{"compound": "SrMgPdZn", "space_group": "R3m", "method": "r2SCAN", "Pd 4d electron count per atom (filled states)": 9.7, "mean energy of the filled palladium 4d states measured from the Fermi level [eV]": -3.10, "Zn 3d electron count per atom (filled states)": 10, "mean energy of the filled zinc 3d states measured from the Fermi level [eV]": -7.51}